Calculated properties

- tin(IV) selenide (P63/mmc, hexagonal): PBEsol+D3(BJ) (remark: doubtful) extinction coefficient at 589 nm 2.787